First-principles data

Formula	Method	Volumetric mass density [g/cc]	Energy above the lowest-energy combination of other phases [meV per atom]	E_coh [eV/atom]
L-LiTa3O8	r²SCAN	8.20	-11	7.06